Q: What does r2SCAN give for WRh5 (0 1 0) (space group Amm2, no. 38) (film thickness 6.8 Å)?
A: The work function φ is 4.44 eV.

Task: estimate the r2SCAN result for Mg4Rh2SnGe (11-20) (space group P-6m2, no. 187) (film thickness 4.4 Å).
Answer: work function φ 3.90 eV

Q: What does r2SCAN+rVV10 give for HfTa5Mo4 (1 1 0) (space group P4/mmm, no. 123) (film thickness 9.1 Å)?
A: The work function φ is 4.69 eV.

Q: What does HSE06 give for Mg4Ir2GeSi (11-20) (space group P-6m2, no. 187) (film thickness 10.5 Å)?
A: The work function φ is 4.34 eV.

Q: What does PBEsol give for Ba3Cu2Si4 (1 1 0) (space group C2/m, no. 12) (film thickness 7.7 Å)?
A: The work function φ is 3.09 eV.

Task: estimate the r2SCAN+SOC result for the (110) surface of Sc2PdCu (space group P4/mmm) (9.2 Å film).
Answer: work function φ 3.52 eV

Task: estimate the PBEsol result for the (110) surface of SrCaAg (space group C2/m) (4.0 Å film).
Answer: work function φ 2.62 eV

Q: What does r2SCAN give for the (10-11) surface of Ag2Al3 (space group R-3m) (7.6 Å film)?
A: The work function φ is 4.30 eV.